DFT results

YRhBi (space group P-62m) by DFT (r2SCAN) (remark: metallic, and in good metals electrons carry most of the heat) → ratio of bulk to shear moduli (K/G) 2.37, v_l 4.06 km/s, v_t 2.11 km/s, average elastic wave velocity v_m 2.36 km/s, T_D 250 K, κ_L,min 0.58 W m⁻¹ K⁻¹